DFT results

Compound & Space group & Case & Theory & Remark & Result \\
\hline
GeAs2Te4 & R-3m & Cl substituting for Te (6-fold site), 1 in 16 & HSE06 & doubtful: it includes the strain energy of another functional's geometry & substitutional energy -0.10 eV \\
(1 0 0)-oriented tetragonal CdHg2S3 surface & I-4m2 & 6.2 Å thick & HSE06 & - & calculated smallest valence-to-conduction band gap at the same k-point 1.893 eV \\